Calculated properties

cubic Y2O3, N–Ge complex (N_O–Ge_Y), global-minimum configuration found for each charge state
functional: DD-r²SCAN
remark: not checked against measurements
(+/0) CTL above the VBM: 2.92 eV
dε(+1/0)/dP, referenced to the VBM: -7 meV/GPa
pressure coefficient of the depth of the (+1/0) charge transition level below the conduction band edge: 36 meV/GPa

m-ZrO2, C at an interstitial site (C_i), spin magnetic moments of 1 and 0 μB in charge states -1 and -2, respectively, metastable in charge state -1
functional: DD-r²SCAN
remark: one charge is never the lowest (negative U)
(-/2-) CTL above the VBM: 3.65 eV
(-/2-) CTL below the CBM: 2.36 eV

alpha-quartz SiO2 (P3_221), H–Sn complex (H_i–Sn_Si), global-minimum configuration found for each charge state
functional: r2SCAN
remark: not checked against measurements
acceptor ionization energy (0/-): 3.57 eV

zinc-blende GaP (F-43m), Ge on P's site, net spin 1 μB at charge 0 and 0 μB at charge -1
functional: HISS
remark: this method missed its lab check
acceptor ionization energy (0/-): 0.38 eV
(0/-) CTL below the CBM: 2.16 eV
observed: GaP (F-43m): defect level above the valence band 257 meV (for Ge, acceptor); GaP (zincblende, F-43m): defect level above the valence band 0.265 eV (for Ge, acceptor, P site)